Within rev-vdW-DF2, CH3O adsorbed on Ru(10-15) precovered with 0.6 cymene per nm² (1.69 nm² cell, cymene: p-cymene) (remark: the search may have missed a lower arrangement of the layer) is found to have a smallest bond length between O of the adsorbate and Ru of the surface of 2.09 Å, an adsorbate C–H bond length of 1.10 Å and an adsorbate C–O bond length of 1.43 Å.